Calculated properties

Within DFT-PBEsol, S replacing Sb (S_Sb) in GaSb (gallium(III) antimonide) (net charge +1 e) is found to have a S–Ga distance to the 4 nearest Ga neighbors of 2.54 Å.